Simulation summary

- non-crystalline InGaZnO4, In atom (with a share of the trapped electrons; neighbours O at 2.05, 2.22, 2.31, 2.32 and 2.47 Å; nearest metal In at 2.84 Å; 2.14 Å from the defect) at an O vacancy (charge 0; the missing O was bonded to 3 In and 1 Zn; nearest metals In at 1.3 Å, In at 2.1 Å, Zn at 2.2 Å, In at 2.9 Å and Ga at 3.0 Å): HSE06 on r2SCAN geometries (remark: such values missed their lab check, which had only other elements; a learned potential made the glass) QCC C_Q for In-115 -364 MHz, quadrupolar asymmetry 0.44